Simulation summary

Formula  System  Functional  Remark  Result
α-cristobalite SiO2(101) with 4.9 single silanols per nm²  reaction O-SnCl* + Sb(SiMe3)3 → O-Sn(Sb(SiMe3)2)* + SiMe3Cl (ligand swap with a co-reactant; following O-H* + SnCl2 → O-SnCl* + HCl; the grafted Sn is bonded to one O and one OH of the surface), 1.63 nm² cell  RPBE//r2SCAN+rVV10  not checked against measurements  adsorption energy before reaction (negative if bound) 0.02 eV; reaction energy (from the separated reactants to the separated products) 0.14 eV; reaction energy (from the separated reactants to the adsorbed products, before desorption) 0.63 eV; desorption energy of the gaseous product -0.49 eV
Ge(110), with one H on each top Ge atom  etch step (*Ge)(*GeH)2GeF + HCl(g) → (*GeH)2GeClF + *GeH (HCl breaking the Ge-Ge back bond), 1.36 nm² cell  r2SCAN+rVV10  not checked against measurements  adsorption energy before reaction (negative if bound) -0.32 eV; reaction energy (from the separated reactants to the product) -0.24 eV